Formula, Space group, Method, Eg^dir − Eg (DD-r2SCANH) [eV]
CdCu2SiSe4, I-42m, DD-r2SCANH with spin-orbit coupling, 0.00
ZnGeWO6, P312, DD-r2SCANH with spin-orbit coupling, 0.11
HgP6ON10, C2/m, DD-r2SCANH with spin-orbit coupling, 0.00
Al2SeS, R3m, DD-r2SCANH with spin-orbit coupling, 1.06
Ga3F8, Cc, DD-r2SCANH with spin-orbit coupling, 0.01
T2-Al2MgC2, -, DD-r2SCANH, 1.34
Sn3Se2S, Pnma, DD-r2SCANH with spin-orbit coupling, 0.21
InNaSe2, R-3m, DD-r2SCANH with spin-orbit coupling, 0.28
TiAlYCaO6, Pc, DD-r2SCANH with spin-orbit coupling, 0.00
Be4CdTe5, I-4m2, DD-r2SCANH with spin-orbit coupling, 0.00
TiPb2GeO6, Fm-3m, DD-r2SCANH with spin-orbit coupling, 0.21
Ga2SbP, I-42d, DD-r2SCANH with spin-orbit coupling, 0.03
LiY2CuSe4, Pmc21, DD-r2SCANH with spin-orbit coupling, 0.00
Al4ZnPtAs4, I-4, DD-r2SCANH with spin-orbit coupling, 0.00
NbVO5, P4/n, DD-r2SCANH with spin-orbit coupling, 0.10
MgCuLaS3, Cmcm, DD-r2SCANH with spin-orbit coupling, 0.21
Sc3SbS6, P-3, DD-r2SCANH with spin-orbit coupling, 0.37
ordered Hg1.5Cd0.5In1.5Ga1.5Sn2P7, C2, DD-r2SCANH with spin-orbit coupling, 0.00
Ac3SiN4F, I4/mcm, DD-r2SCANH with spin-orbit coupling, 0.04
Cd2SiO4, Fd-3m, DD-r2SCANH with spin-orbit coupling, 0.00
ZnRa2TeO6, P-3m1, DD-r2SCANH with spin-orbit coupling, 0.00
GeSeS, C2/c, DD-r2SCANH with spin-orbit coupling, 0.06
Zn3Ge5Re4O6N10, Cm, DD-r2SCANH with spin-orbit coupling, 0.12
GeSi35C36, P3m1, DD-r2SCANH with spin-orbit coupling, 2.12
Lu2Pb2O7, Fd-3m, DD-r2SCANH with spin-orbit coupling, 0.00
LiScHfZrS6, C2, DD-r2SCANH with spin-orbit coupling, 0.53
PbSiO4, I41/amd, DD-r2SCANH with spin-orbit coupling, 0.00
AlGeAsO6, P42nm, DD-r2SCANH with spin-orbit coupling, 0.00
ferroelectric orthorhombic hafnia, -, DD-r2SCANH with spin-orbit coupling, 0.28
AlBe2MgCuO5, R3m, DD-r2SCANH with spin-orbit coupling, 0.09
ZrLu2CaSeS5, Cm, DD-r2SCANH with spin-orbit coupling, 0.44
KSiB3, R-3m, DD-r2SCANH, 0.05